Relaxed structures from a DFT study of interstitial O at the C core of the basal 90° Shockley partial in SiC (P63mc)

They can include metastable forms and reference structures, such as a clean host or a free molecule. Learned potentials proposed many of the starting structures, and made any amorphous part.

The defect in the dipole's cell (C448OSi448), relaxed in r2SCAN:
897
Lattice="19.5527 -20.1928 -1.5565 17.7566 20.1928 1.5522 0 0 12.3107" pbc="T T T"
Si 8.862 -2.162 -0.117
C 17.575 -17.965 -0.024
Si 19.365 -17.342 -0.023
C 19.452 -15.449 -0.021
Si 15.937 -14.794 -0.016
Si 21.24 -14.824 -0.024
C 15.969 -12.904 -0.013
C 21.282 -12.922 -0.021
Si 14.204 -12.272 -0.01
Si 19.511 -12.287 -0.017
Si 24.853 -12.315 -0.025
C 14.204 -10.399 -0.006
C 19.521 -10.396 -0.012
C 24.866 -10.402 -0.017
Si 12.429 -9.785 -0.004
Si 17.743 -9.765 -0.008
Si 23.085 -9.757 -0.014
Si 28.433 -9.765 -0.017
C 12.413 -7.912 -0.004
C 17.722 -7.873 -0.002
C 23.077 -7.847 -0.008
C 28.442 -7.835 -0.01
Si 8.88 -7.327 -0.011
Si 14.172 -7.28 0.001
Si 19.491 -7.241 -0.004
Si 24.859 -7.2 -0.008
Si 30.234 -7.208 -0.018
C 8.878 -5.47 -0.019
C 14.133 -5.405 0.007
C 19.439 -5.351 -0.001
C 24.83 -5.288 -0.002
C 30.259 -5.291 -0.023
Si 5.403 -4.819 -0.025
Si 10.622 -4.832 0.007
Si 15.877 -4.748 0.005
Si 21.204 -4.707 -0.004
Si 32.079 -4.691 -0.015
Si 26.619 -4.62 0.031
C 10.574 -2.993 0.019
C 5.472 -2.943 -0.037
C 15.779 -2.858 0.012
C 21.09 -2.811 -0.006
C 32.161 -2.785 -0.021
Si 13.992 -2.256 0.018
Si 3.763 -2.247 -0.014
Si 19.271 -2.198 0.003
Si 24.644 -2.116 0.014
Si 30.373 -2.108 -0.032
C 13.807 -0.369 0.042
C 3.933 -0.347 -0.016
C 19.064 -0.312 0.006
C 36.002 -0.304 -0.017
Si 17.251 0.311 0.023
C 26.564 -2.685 0.091
Si 12.017 0.219 0.065
Si 27.169 0.539 0.371
C 7.82 -0.742 0.85
Si 9.412 0.203 0.995
Si 25.08 0.536 1.406
C 8.951 2.051 1.421
C 20.226 -17.979 1.518
Si 22.035 -17.362 1.516
C 22.117 -15.467 1.515
C 16.804 -15.431 1.52
Si 23.918 -14.854 1.509
Si 18.581 -14.807 1.517
C 13.325 -12.88 1.53
C 18.622 -12.911 1.521
C 23.952 -12.942 1.514
Si 16.855 -12.28 1.525
Si 22.178 -12.296 1.518
C 11.548 -10.406 1.535
C 16.86 -10.397 1.53
C 22.191 -10.396 1.524
C 27.54 -10.414 1.52
Si 9.772 -9.8 1.534
Si 15.084 -9.774 1.533
Si 20.409 -9.762 1.528
Si 25.761 -9.758 1.522
C 9.764 -7.934 1.528
C 15.064 -7.892 1.537
C 20.393 -7.862 1.533
C 25.763 -7.835 1.529
Si 11.529 -7.315 1.536
Si 16.825 -7.256 1.537
Si 22.168 -7.226 1.531
Si 27.549 -7.19 1.533
C 11.507 -5.455 1.54
C 6.265 -5.433 1.527
C 16.775 -5.371 1.542
C 22.121 -5.332 1.535
C 27.557 -5.27 1.546
Si 8.047 -4.846 1.52
Si 13.241 -4.784 1.543
Si 18.529 -4.726 1.539
Si 23.893 -4.677 1.535
Si 29.384 -4.657 1.531
C 2.884 -2.869 1.533
C 18.416 -2.833 1.542
C 23.778 -2.782 1.538
C 29.453 -2.76 1.531
Si 6.32 -2.412 1.516
Si 11.38 -2.321 1.537
Si 21.942 -2.175 1.537
Si 33.113 -2.174 1.522
C 6.541 -0.543 1.47
C 1.332 -0.318 1.536
C 21.697 -0.292 1.535
C 33.355 -0.281 1.494
Si 3.134 0.302 1.537
Si 19.899 0.329 1.547
Si 35.155 0.336 1.514
Si 29.923 0.395 1.522
C 3.344 2.192 1.528
C 19.728 2.221 1.547
Si 10.746 2.739 1.522
Si 5.17 2.794 1.517
Si 21.471 2.867 1.544
Si 31.855 2.895 1.539
C 10.682 4.645 1.531
C 5.245 4.692 1.522
C 16.068 4.711 1.546
C 21.398 4.752 1.549
C 31.919 4.781 1.54
Si 7.056 5.294 1.508
Si 12.466 5.307 1.541
Si 17.839 5.355 1.546
Si 28.425 5.461 1.55
C 7.078 7.219 1.526
C 12.441 7.22 1.541
C 17.798 7.251 1.546
C 28.425 7.326 1.547
Si 10.653 7.847 1.537
Si 16.013 7.868 1.545
Si 21.343 7.891 1.549
C 10.657 9.767 1.54
C 16.006 9.763 1.545
C 21.33 9.77 1.547
C 26.643 9.783 1.549
Si 14.229 10.4 1.544
Si 19.558 10.397 1.545
Si 24.869 10.392 1.548
C 14.25 12.307 1.545
C 19.571 12.287 1.545
C 24.867 12.262 1.545
Si 16.039 12.928 1.545
Si 21.346 12.899 1.544
C 16.093 14.823 1.545
C 21.384 14.779 1.542
Si 17.888 15.449 1.545
C 17.999 17.346 1.545
Si 16.25 17.993 1.544
C 8.076 -2.978 1.55
C 13.163 -2.896 1.552
Si 16.613 -2.217 1.552
Si 27.661 -2.093 1.607
C 11.121 -0.435 1.573
C 16.398 -0.331 1.57
Si 14.575 0.281 1.597
C 14.384 2.175 1.557
C 30.081 2.289 1.557
C 24.911 2.388 1.554
Si 16.156 2.82 1.552
Si 26.662 2.994 1.603
C 26.665 4.849 1.576
Si 23.148 5.407 1.555
C 23.119 7.286 1.553
Si 26.651 7.921 1.555
C 28.154 -0.239 1.737
Si 24.684 -2.119 3.046
C 24.413 -0.237 3.003
C 30.816 -0.249 3.012
Si 32.559 0.361 3.046
C 6.079 2.131 3.033
Si 7.947 2.685 2.973
C 7.96 4.617 3.026
C 17.57 -17.963 3.055
Si 19.361 -17.339 3.054
C 19.449 -15.447 3.055
Si 15.947 -14.78 3.061
Si 21.238 -14.822 3.052
C 15.976 -12.896 3.065
C 21.28 -12.92 3.056
Si 14.207 -12.275 3.07
Si 19.509 -12.287 3.061
Si 24.855 -12.315 3.051
C 14.206 -10.402 3.073
C 19.52 -10.396 3.066
C 24.868 -10.402 3.06
Si 12.431 -9.791 3.073
Si 17.741 -9.766 3.07
Si 23.085 -9.758 3.063
Si 28.433 -9.764 3.062
C 12.417 -7.922 3.072
C 17.721 -7.874 3.075
C 23.077 -7.847 3.069
C 28.442 -7.834 3.072
Si 8.888 -7.34 3.068
Si 14.173 -7.281 3.075
Si 19.49 -7.242 3.073
Si 24.859 -7.201 3.068
Si 30.234 -7.208 3.074
C 8.893 -5.483 3.065
C 14.133 -5.405 3.079
C 19.437 -5.352 3.077
C 24.833 -5.291 3.07
C 30.261 -5.291 3.082
Si 10.645 -4.852 3.082
Si 5.411 -4.815 3.078
Si 15.874 -4.746 3.081
Si 21.201 -4.708 3.074
Si 32.086 -4.698 3.071
Si 26.622 -4.622 3.075
C 10.63 -2.98 3.103
C 5.486 -2.932 3.091
C 15.769 -2.853 3.088
C 21.083 -2.816 3.075
C 32.18 -2.803 3.073
C 26.572 -2.689 3.079
Si 8.902 -2.4 3.079
Si 13.974 -2.251 3.098
Si 3.781 -2.24 3.073
Si 19.266 -2.199 3.081
Si 30.41 -2.112 3.067
O 8.87 -0.714 3.136
C 13.683 -0.37 3.146
C 4.017 -0.345 3.06
C 19.051 -0.315 3.079
C 35.995 -0.302 3.064
Si 5.846 0.245 3.064
Si 0.496 0.322 3.077
Si 17.252 0.31 3.094
Si 22.558 0.361 3.053
C 11.657 2.107 3.092
C 17.074 2.204 3.088
C 22.356 2.248 3.085
C 32.707 2.256 3.071
C 27.525 2.378 3.149
Si 13.452 2.773 3.095
Si 18.828 2.844 3.084
Si 24.072 2.932 3.104
Si 34.481 2.872 3.067
Si 29.275 3.001 3.092
C 13.375 4.674 3.083
C 18.742 4.731 3.084
C 24.031 4.803 3.104
C 29.299 4.853 3.083
Si 9.759 5.268 3.066
Si 15.156 5.331 3.085
Si 20.502 5.375 3.086
Si 25.783 5.448 3.11
Si 31.068 5.439 3.08
C 9.758 7.199 3.075
C 15.121 7.236 3.084
C 20.464 7.265 3.086
C 25.77 7.315 3.097
Si 7.979 7.856 3.067
Si 13.332 7.856 3.082
Si 18.683 7.879 3.085
Si 23.995 7.908 3.091
Si 29.309 7.923 3.087
C 13.331 9.763 3.082
C 18.672 9.766 3.084
C 23.985 9.776 3.087
Si 11.552 10.415 3.08
Si 16.898 10.398 3.083
Si 22.214 10.396 3.085
C 11.568 12.34 3.083
C 16.918 12.297 3.083
C 22.221 12.279 3.084
Si 13.365 12.949 3.082
Si 18.699 12.918 3.083
Si 23.996 12.882 3.083
C 13.41 14.85 3.082
C 18.752 14.809 3.084
Si 20.537 15.428 3.083
Si 15.219 15.466 3.083
C 15.324 17.365 3.081
Si 18.904 17.978 3.085
Si 11.782 0.204 3.191
Si 27.874 0.565 3.442
Si 8.433 0.154 4.483
Si 29.967 0.541 4.469
C 8.81 2.031 4.508
C 20.227 -17.977 4.587
Si 22.034 -17.358 4.584
C 22.116 -15.464 4.586
C 16.801 -15.433 4.599
Si 18.58 -14.807 4.596
Si 23.917 -14.849 4.58
C 13.322 -12.888 4.609
C 18.621 -12.912 4.6
C 23.952 -12.939 4.588
Si 16.855 -12.279 4.605
Si 22.177 -12.295 4.594
C 11.551 -10.408 4.613
C 16.859 -10.396 4.609
C 22.191 -10.395 4.601
C 27.539 -10.413 4.597
Si 9.775 -9.808 4.612
Si 15.084 -9.773 4.612
Si 20.409 -9.761 4.605
Si 25.761 -9.756 4.6
C 9.769 -7.947 4.606
C 15.062 -7.89 4.616
C 20.394 -7.86 4.61
C 25.761 -7.832 4.607
Si 11.534 -7.329 4.612
Si 16.824 -7.255 4.615
Si 22.171 -7.223 4.608
Si 27.544 -7.181 4.612
C 6.262 -5.459 4.61
C 11.52 -5.47 4.616
C 16.773 -5.37 4.619
C 22.127 -5.326 4.611
C 27.534 -5.246 4.625
Si 8.032 -4.877 4.604
Si 13.256 -4.801 4.626
Si 18.528 -4.726 4.617
Si 23.905 -4.669 4.608
Si 29.338 -4.606 4.607
C 8.077 -3.017 4.596
C 2.886 -2.861 4.612
C 13.198 -2.92 4.641
C 18.414 -2.834 4.619
C 23.812 -2.766 4.601
C 29.336 -2.632 4.603
Si 6.395 -2.302 4.615
Si 16.613 -2.218 4.626
Si 21.953 -2.172 4.606
Si 33.124 -2.175 4.603
C 6.64 -0.402 4.633
C 1.369 -0.316 4.614
C 16.406 -0.332 4.629
C 21.698 -0.292 4.583
C 33.356 -0.282 4.6
Si 3.198 0.298 4.622
Si 14.592 0.283 4.646
Si 19.898 0.328 4.606
Si 35.153 0.338 4.605
Si 25.12 0.388 4.602
C 3.37 2.188 4.608
C 14.399 2.177 4.628
C 19.723 2.221 4.621
C 24.958 2.286 4.635
C 30.138 2.392 4.62
Si 10.696 2.672 4.609
Si 5.205 2.777 4.601
Si 16.163 2.822 4.626
Si 21.464 2.867 4.621
Si 31.888 2.938 4.613
C 10.656 4.609 4.613
C 5.257 4.682 4.599
C 16.073 4.713 4.623
C 21.395 4.753 4.625
C 31.939 4.81 4.616
Si 7.066 5.283 4.581
Si 12.454 5.29 4.619
Si 17.841 5.356 4.623
Si 23.141 5.419 4.631
Si 28.425 5.45 4.633
C 7.081 7.214 4.6
C 12.435 7.211 4.619
C 17.8 7.252 4.623
C 23.116 7.294 4.629
C 28.426 7.319 4.628
Si 10.653 7.85 4.614
Si 16.014 7.869 4.621
Si 21.34 7.893 4.625
Si 26.652 7.918 4.633
C 10.657 9.769 4.617
C 16.007 9.765 4.621
C 21.328 9.771 4.623
C 26.644 9.779 4.626
Si 14.229 10.402 4.62
Si 19.558 10.398 4.623
Si 24.869 10.389 4.625
C 14.25 12.31 4.621
C 19.572 12.289 4.622
C 24.869 12.261 4.622
Si 16.039 12.93 4.621
Si 21.348 12.901 4.623
C 16.093 14.824 4.621
C 21.39 14.783 4.623
Si 17.889 15.451 4.622
C 17.999 17.349 4.623
Si 16.248 17.994 4.621
Si 11.433 -2.377 4.674
Si 27.38 -2.064 4.673
Si 26.668 2.975 4.677
C 26.662 4.836 4.652
C 26.895 -0.232 4.8
C 11.034 -0.548 4.895
C 9.512 -0.567 5.708
C 17.573 -17.964 6.128
Si 19.363 -17.34 6.127
C 19.451 -15.447 6.132
Si 15.937 -14.794 6.139
Si 21.239 -14.821 6.128
C 15.97 -12.904 6.143
C 21.282 -12.92 6.133
Si 14.206 -12.274 6.146
Si 19.51 -12.287 6.138
Si 24.852 -12.31 6.127
C 19.52 -10.395 6.144
C 24.865 -10.399 6.137
Si 17.742 -9.764 6.148
Si 23.084 -9.756 6.141
Si 28.432 -9.764 6.138
C 23.077 -7.846 6.147
C 28.441 -7.834 6.145
Si 8.887 -7.357 6.145
Si 24.858 -7.199 6.147
Si 30.233 -7.208 6.137
C 8.896 -5.511 6.133
C 30.259 -5.29 6.133
Si 5.411 -4.81 6.143
Si 32.079 -4.691 6.14
C 5.493 -2.922 6.136
C 21.089 -2.811 6.148
C 32.159 -2.785 6.133
Si 8.989 -2.397 6.074
Si 30.372 -2.108 6.123
C 24.236 -0.261 6.106
C 36.008 -0.303 6.133
C 30.637 -0.216 6.075
Si 0.498 0.324 6.141
Si 22.492 0.351 6.133
Si 32.49 0.372 6.117
C 32.694 2.257 6.149
Si 7.961 2.71 6.095
Si 34.476 2.869 6.148
C 7.962 4.634 6.12
Si 9.763 5.278 6.145
Si 7.978 7.86 6.142
C 14.205 -10.401 6.15
Si 12.43 -9.79 6.154
C 12.415 -7.919 6.158
C 17.721 -7.872 6.152
Si 14.173 -7.283 6.159
Si 19.49 -7.241 6.15
C 14.136 -5.407 6.168
C 19.438 -5.351 6.154
C 24.83 -5.287 6.153
Si 10.654 -4.896 6.17
Si 15.879 -4.749 6.163
Si 21.203 -4.706 6.15
Si 26.619 -4.619 6.186
C 10.668 -3.068 6.193
C 15.784 -2.858 6.171
C 26.564 -2.685 6.247
Si 14.002 -2.255 6.182
Si 3.79 -2.238 6.152
Si 19.27 -2.198 6.156
Si 24.643 -2.116 6.169
C 13.803 -0.367 6.199
C 4.06 -0.345 6.187
C 19.063 -0.312 6.156
Si 5.935 0.241 6.229
Si 17.25 0.31 6.169
C 6.101 2.136 6.158
C 11.699 2.118 6.153
C 17.072 2.204 6.167
C 22.347 2.247 6.155
C 27.514 2.356 6.228
Si 13.473 2.792 6.16
Si 18.828 2.841 6.163
Si 24.066 2.936 6.158
Si 29.267 2.949 6.175
C 13.386 4.687 6.159
C 18.743 4.73 6.163
C 24.028 4.805 6.162
C 29.292 4.822 6.169
Si 15.163 5.338 6.16
Si 20.502 5.374 6.164
Si 25.783 5.446 6.184
Si 31.062 5.427 6.158
C 9.759 7.206 6.151
C 15.125 7.24 6.16
C 20.464 7.264 6.164
C 25.77 7.313 6.173
Si 13.335 7.858 6.156
Si 18.684 7.879 6.163
Si 23.995 7.906 6.168
Si 29.311 7.922 6.165
C 13.334 9.763 6.157
C 18.672 9.766 6.162
C 23.984 9.773 6.164
Si 11.555 10.412 6.157
Si 16.898 10.399 6.16
Si 22.212 10.393 6.163
C 11.573 12.33 6.161
C 16.918 12.298 6.16
C 22.218 12.273 6.161
Si 13.368 12.947 6.162
Si 18.699 12.919 6.161
Si 23.993 12.867 6.163
C 13.415 14.846 6.164
C 18.752 14.81 6.16
Si 20.538 15.433 6.162
Si 15.222 15.465 6.161
C 15.33 17.363 6.161
Si 18.909 17.981 6.163
Si 12.01 0.225 6.258
Si 27.169 0.539 6.527
Si 9.455 0.21 7.44
C 8.068 -3.038 7.582
C 33.353 -0.281 7.646
Si 25.079 0.536 7.562
C 8.981 2.102 7.582
C 20.22 -17.979 7.666
Si 22.027 -17.356 7.661
C 22.114 -15.462 7.666
C 16.804 -15.432 7.676
Si 18.582 -14.807 7.672
Si 23.915 -14.847 7.659
C 13.325 -12.881 7.686
C 18.622 -12.912 7.677
C 23.952 -12.938 7.667
Si 16.856 -12.28 7.68
Si 22.177 -12.294 7.673
C 11.549 -10.408 7.694
C 16.86 -10.397 7.685
C 22.191 -10.394 7.679
C 27.539 -10.412 7.676
Si 9.773 -9.804 7.694
Si 15.084 -9.775 7.69
Si 20.408 -9.761 7.683
Si 25.76 -9.756 7.677
C 9.766 -7.939 7.692
C 15.065 -7.893 7.695
C 20.392 -7.862 7.688
C 25.762 -7.834 7.684
Si 11.532 -7.323 7.705
Si 16.826 -7.256 7.694
Si 22.168 -7.226 7.686
Si 27.548 -7.19 7.689
C 6.255 -5.456 7.682
C 11.514 -5.464 7.717
C 16.777 -5.372 7.699
C 22.121 -5.331 7.69
C 27.557 -5.27 7.702
Si 8.03 -4.881 7.652
Si 13.247 -4.787 7.708
Si 18.531 -4.726 7.695
Si 23.893 -4.677 7.69
Si 29.383 -4.657 7.686
C 2.881 -2.87 7.681
C 13.18 -2.897 7.723
C 18.421 -2.834 7.698
C 23.778 -2.782 7.693
C 29.453 -2.76 7.686
Si 6.372 -2.358 7.683
Si 11.412 -2.308 7.724
Si 16.621 -2.217 7.709
Si 21.941 -2.175 7.692
Si 33.112 -2.174 7.675
C 1.336 -0.316 7.679
C 16.414 -0.331 7.719
C 21.696 -0.292 7.689
Si 3.143 0.304 7.682
Si 14.603 0.286 7.745
Si 19.898 0.328 7.7
Si 35.152 0.337 7.662
Si 29.923 0.395 7.677
C 3.347 2.196 7.678
C 14.393 2.18 7.712
C 19.727 2.221 7.702
C 30.081 2.289 7.712
C 24.911 2.388 7.71
Si 5.176 2.801 7.67
Si 10.766 2.764 7.679
Si 16.161 2.823 7.706
Si 21.471 2.866 7.699
Si 31.855 2.895 7.695
C 5.245 4.7 7.672
C 10.693 4.664 7.688
C 16.072 4.714 7.701
C 21.397 4.751 7.704
C 26.665 4.849 7.732
C 31.919 4.781 7.696
Si 7.055 5.308 7.654
Si 12.474 5.317 7.697
Si 17.841 5.357 7.701
Si 23.148 5.406 7.71
Si 28.426 5.461 7.705
C 7.076 7.229 7.676
C 12.445 7.227 7.697
C 17.8 7.252 7.701
C 23.12 7.285 7.708
C 28.426 7.325 7.703
Si 10.655 7.852 7.692
Si 16.014 7.87 7.7
Si 21.343 7.889 7.704
Si 26.651 7.918 7.711
C 10.658 9.77 7.696
C 16.007 9.765 7.699
C 21.329 9.767 7.702
C 26.645 9.779 7.706
Si 14.229 10.401 7.699
Si 19.558 10.397 7.7
Si 24.868 10.385 7.704
C 14.25 12.307 7.7
C 19.572 12.288 7.699
C 24.867 12.252 7.701
Si 16.039 12.929 7.7
Si 21.348 12.901 7.7
C 16.094 14.823 7.7
C 21.39 14.784 7.698
Si 17.889 15.45 7.699
C 17.999 17.347 7.698
Si 16.251 17.994 7.697
Si 27.66 -2.093 7.762
C 11.206 -0.415 7.796
Si 26.662 2.993 7.759
C 6.749 -0.519 7.861
C 28.154 -0.239 7.893
C 8.259 -0.521 8.619
Si 8.801 -2.344 9.117
Si 7.936 2.735 9.117
C 17.57 -17.965 9.21
Si 19.36 -17.341 9.208
C 19.45 -15.448 9.211
Si 15.948 -14.781 9.217
Si 21.238 -14.822 9.207
C 15.976 -12.896 9.221
C 21.281 -12.92 9.212
Si 14.207 -12.275 9.226
Si 19.51 -12.287 9.217
Si 24.854 -12.313 9.207
C 14.206 -10.402 9.229
C 19.52 -10.396 9.222
C 24.867 -10.401 9.216
Si 12.431 -9.789 9.233
Si 17.742 -9.766 9.226
Si 23.084 -9.757 9.219
Si 28.432 -9.764 9.218
C 12.418 -7.921 9.238
C 17.722 -7.874 9.231
C 23.077 -7.846 9.224
C 28.441 -7.834 9.228
Si 8.882 -7.329 9.226
Si 14.175 -7.282 9.234
Si 19.49 -7.242 9.229
Si 24.859 -7.201 9.224
Si 30.234 -7.208 9.23
C 8.875 -5.468 9.217
C 14.137 -5.406 9.24
C 19.438 -5.353 9.233
C 24.833 -5.291 9.226
C 30.261 -5.291 9.237
Si 5.406 -4.814 9.226
Si 10.616 -4.82 9.234
Si 15.878 -4.747 9.24
Si 21.202 -4.708 9.23
Si 32.086 -4.698 9.226
Si 26.622 -4.622 9.231
C 5.481 -2.935 9.222
C 10.568 -2.927 9.243
C 15.781 -2.854 9.248
C 21.085 -2.816 9.231
C 32.18 -2.803 9.228
C 26.572 -2.689 9.234
Si 3.773 -2.247 9.217
Si 19.27 -2.199 9.237
Si 24.684 -2.12 9.202
Si 30.41 -2.112 9.222
C 3.952 -0.346 9.222
C 19.055 -0.315 9.235
C 35.984 -0.302 9.211
C 24.412 -0.237 9.159
C 30.817 -0.249 9.166
Si 0.479 0.323 9.216
Si 5.749 0.253 9.231
Si 17.259 0.311 9.25
Si 22.556 0.361 9.208
Si 32.56 0.361 9.2
C 6.058 2.142 9.188
C 11.681 2.128 9.245
C 17.075 2.205 9.244
C 22.355 2.248 9.24
C 32.707 2.255 9.226
Si 18.829 2.844 9.24
Si 34.481 2.871 9.222
Si 29.275 3 9.248
C 7.951 4.651 9.174
C 13.384 4.686 9.239
C 18.743 4.732 9.24
C 29.299 4.853 9.239
Si 9.759 5.28 9.219
Si 15.162 5.338 9.241
Si 20.502 5.376 9.242
Si 31.069 5.438 9.236
C 9.758 7.207 9.229
C 15.124 7.24 9.239
C 20.464 7.264 9.242
Si 7.977 7.86 9.221
Si 13.334 7.86 9.238
Si 18.684 7.879 9.24
Si 23.994 7.907 9.247
Si 29.31 7.922 9.244
C 13.332 9.766 9.238
C 18.672 9.766 9.239
C 23.984 9.773 9.243
Si 11.552 10.416 9.236
Si 16.898 10.399 9.238
Si 22.211 10.392 9.241
C 11.567 12.341 9.239
C 16.918 12.297 9.238
C 22.216 12.272 9.239
Si 13.365 12.949 9.238
Si 18.699 12.918 9.238
Si 23.99 12.87 9.238
C 13.409 14.85 9.237
C 18.751 14.808 9.237
Si 20.536 15.428 9.236
Si 15.218 15.466 9.237
C 15.322 17.365 9.234
Si 18.904 17.979 9.234
Si 13.992 -2.247 9.263
C 13.758 -0.361 9.299
Si 11.913 0.229 9.346
C 27.525 2.378 9.305
Si 13.465 2.789 9.251
Si 24.071 2.931 9.26
C 24.031 4.803 9.26
Si 25.783 5.448 9.266
C 25.77 7.314 9.253
Si 27.874 0.565 9.598
Si 8.337 0.229 10.399
Si 29.968 0.541 10.625
C 8.777 2.101 10.646
C 20.223 -17.98 10.746
Si 22.027 -17.359 10.742
C 22.115 -15.465 10.744
Si 23.915 -14.85 10.739
C 23.952 -12.94 10.745
C 8.039 -2.962 10.71
C 21.698 -0.292 10.74
Si 5.179 2.791 10.745
Si 7.059 5.291 10.737
C 16.802 -15.434 10.755
Si 18.581 -14.809 10.753
C 13.321 -12.887 10.764
C 18.622 -12.913 10.756
Si 16.856 -12.28 10.76
Si 22.177 -12.295 10.751
C 11.548 -10.405 10.769
C 16.86 -10.397 10.765
C 22.191 -10.395 10.757
C 27.538 -10.415 10.754
Si 9.772 -9.797 10.769
Si 15.085 -9.773 10.768
Si 20.409 -9.761 10.761
Si 25.76 -9.757 10.756
C 9.763 -7.931 10.765
C 15.065 -7.89 10.772
C 20.394 -7.861 10.766
C 25.761 -7.833 10.763
Si 11.525 -7.306 10.768
Si 16.826 -7.256 10.771
Si 22.171 -7.224 10.764
Si 27.544 -7.181 10.768
C 6.26 -5.454 10.758
C 11.5 -5.438 10.771
C 16.776 -5.372 10.776
C 22.128 -5.326 10.767
C 27.534 -5.246 10.78
Si 8.021 -4.827 10.755
Si 13.247 -4.792 10.779
Si 18.53 -4.727 10.773
Si 23.905 -4.67 10.764
Si 29.338 -4.606 10.763
C 2.875 -2.87 10.757
C 13.178 -2.917 10.789
C 18.419 -2.834 10.777
C 23.812 -2.767 10.757
C 29.336 -2.632 10.758
Si 11.406 -2.353 10.811
Si 6.357 -2.285 10.754
Si 16.62 -2.218 10.785
Si 21.953 -2.173 10.763
Si 33.124 -2.175 10.758
Si 27.38 -2.064 10.829
C 6.551 -0.385 10.765
C 1.316 -0.318 10.757
C 16.424 -0.331 10.792
C 33.355 -0.283 10.755
Si 3.111 0.304 10.754
Si 14.621 0.288 10.809
Si 19.897 0.328 10.764
Si 35.152 0.337 10.76
Si 25.119 0.388 10.758
C 3.345 2.192 10.755
C 14.405 2.181 10.788
C 19.723 2.221 10.778
C 24.958 2.286 10.791
C 30.139 2.391 10.775
Si 10.685 2.682 10.753
Si 16.167 2.825 10.784
Si 21.464 2.866 10.777
Si 31.889 2.938 10.769
Si 26.668 2.975 10.833
C 10.655 4.617 10.765
C 5.248 4.691 10.753
C 16.075 4.715 10.779
C 21.395 4.753 10.78
C 26.662 4.836 10.808
C 31.939 4.81 10.772
Si 12.453 5.294 10.773
Si 17.843 5.357 10.779
Si 23.141 5.419 10.787
Si 28.425 5.45 10.789
C 7.079 7.218 10.757
C 12.435 7.214 10.774
C 17.801 7.253 10.779
C 23.115 7.294 10.786
C 28.425 7.318 10.784
Si 10.652 7.851 10.77
Si 16.015 7.87 10.778
Si 21.34 7.893 10.782
Si 26.652 7.919 10.79
C 10.657 9.769 10.774
C 16.007 9.765 10.777
C 21.328 9.77 10.78
C 26.644 9.78 10.785
Si 14.229 10.403 10.776
Si 19.557 10.397 10.779
Si 24.869 10.389 10.781
C 14.25 12.31 10.777
C 19.57 12.287 10.778
C 24.868 12.259 10.777
Si 16.038 12.929 10.777
Si 21.346 12.899 10.777
C 16.092 14.824 10.776
C 21.386 14.779 10.775
Si 17.887 15.449 10.775
C 17.994 17.347 10.772
Si 16.244 17.994 10.772
C 11.136 -0.495 10.918
C 26.895 -0.232 10.955
C 9.671 -0.47 11.472
C 30.639 -0.216 12.232
Si 7.926 2.702 12.236
C 24.236 -0.261 12.262
Si 5.724 0.247 12.263
Si 0.486 0.321 12.303
Si 22.493 0.351 12.289
Si 32.492 0.371 12.274
C 6.051 2.127 12.3
C 11.686 2.114 12.304
C 17.072 2.204 12.326
C 22.347 2.247 12.311
C 32.695 2.257 12.305
Si 13.466 2.791 12.315
Si 18.828 2.842 12.32
Si 24.066 2.936 12.313
Si 29.267 2.949 12.33
Si 34.478 2.868 12.304
C 7.949 4.628 12.279
C 13.382 4.684 12.314
C 18.743 4.73 12.319
C 24.028 4.805 12.318
C 29.292 4.822 12.325
Si 9.755 5.271 12.299
Si 15.161 5.336 12.315
Si 20.502 5.374 12.32
Si 25.782 5.446 12.34
Si 31.062 5.427 12.314
C 9.756 7.201 12.307
C 15.124 7.238 12.315
C 20.464 7.264 12.321
C 25.769 7.313 12.329
Si 7.977 7.857 12.301
Si 13.333 7.856 12.313
Si 18.684 7.879 12.319
Si 23.995 7.908 12.325
Si 29.309 7.925 12.32
C 13.333 9.762 12.314
C 18.672 9.766 12.318
C 23.985 9.775 12.321
Si 11.554 10.411 12.313
Si 16.898 10.398 12.317
Si 22.212 10.394 12.318
C 11.573 12.329 12.317
C 16.917 12.297 12.316
C 22.219 12.275 12.316
Si 13.368 12.946 12.318
Si 18.697 12.917 12.316
Si 23.994 12.874 12.315
C 13.415 14.846 12.319
C 18.748 14.808 12.315
Si 20.532 15.427 12.313
Si 15.222 15.465 12.317
C 15.33 17.363 12.316
Si 18.897 17.978 12.312
C 27.514 2.356 12.383
